Computed values

AlGa₅N₆ in Cm by PET-OMat-S (machine-learned potential) -> formation energy -0.7 eV per atom
ordered Cd₀.₅Zn₀.₅Al₂O₄ in F4̄3m by MACE-MPA-0+D3(BJ) (machine-learned potential) (remark: without LO-TO splitting) -> highest zone-center phonon 809 cm⁻¹
Si₂CO₆ in C222, at 5 GPa by PBEsol -> volume 11 Å³ per atom
AlB₂N₃ in Imm2, +2.25% shear strain between [010] and [001] by PBE+D3(BJ) -> calculated smallest direct gap 3.316 eV